RPBE predicts that the (112) surface plane of ordered Ga₀.₅Al₀.₅Sb (P4̄m2) (remark: on (112), C next to Ga, O to Al, at a higher saddle than the lowest, with the bond at 1.39 Å) has a transition-state energy for splitting CO2 in RPBE of 1.79 eV. RPBE gives the (111) surface of MnCo7 (Fm-3m) (remark: on the Co side of (111), next to Co, at a higher saddle than the lowest, with the bond at 1.55 Å) a transition-state energy for splitting CO2 in RPBE of 0.78 eV. RPBE predicts that the (011) surface plane of MnP-type palladium monosilicide (remark: on (011), nearest to Si, at a higher saddle than the lowest, with the bond at 1.23 Å) has a transition-state energy for splitting CO2 in RPBE of 0.83 eV. RPBE gives the (213) surface of Ta5Ge3 (I4/mcm) (remark: on (213), next to Ta, at a higher saddle than the lowest, with the bond at 1.31 Å) a transition-state energy for splitting CO2 in RPBE of -1.22 eV.